First-principles data

Q: What does optB86b-vdW on r2SCAN geometries give for Pd solute in cubic HfN in Fm3̄m (rich limits set by the pure elements or spontaneous vacancies, ignoring other compounds) (remark: the same calculation in r2SCAN missed its lab check)?
A: The equilibrium activation energy for diffusion by the Hf vacancy mechanism, relative to its most stable site (Hf-rich limit) is 5.25 eV, the activation energy for N-vacancy-mediated diffusion at equilibrium under Hf-rich conditions, referenced to the most stable site is 3.31 eV, the activation energy for Hf-vacancy-mediated diffusion at equilibrium under N-rich conditions, referenced to the most stable site is 2.99 eV and the equilibrium activation energy for diffusion by the N vacancy mechanism, relative to its most stable site (N-rich limit) is 7.68 eV.

Q: What does PBEsol on r2SCAN geometries give for Mg solute in cubic HfC in Fm3̄m (rich limits set by the pure elements or spontaneous vacancies, ignoring other compounds) (remark: the same calculation in r2SCAN missed its lab check; this route is in doubt)?
A: The equilibrium activation energy for diffusion by the Hf vacancy mechanism, relative to its most stable site (Hf-rich limit) is 11.68 eV and the activation energy for Hf-vacancy-mediated diffusion at equilibrium under C-rich conditions, referenced to the most stable site is 10.46 eV.

Task: estimate the RPBE on r2SCAN geometries result for Co solute in hexagonal HfB₂ in P6/mmm (rich limits set by the pure elements or spontaneous vacancies, ignoring other compounds) (remark: the same calculation in r2SCAN missed its lab check; may not be converged with the cell's size; this route is in doubt).
Answer: equilibrium activation energy for diffusion by the Hf vacancy mechanism, relative to its most stable site (Hf-rich limit) 11.89 eV and activation energy for Hf-vacancy-mediated diffusion at equilibrium under B-rich conditions, referenced to the most stable site 5.87 eV